DFT results

r2SCAN meta-GGA gives rhombohedral Ta2Ru3Ge2 in R3m an energy separation between the two highest valence bands of 0.00 eV.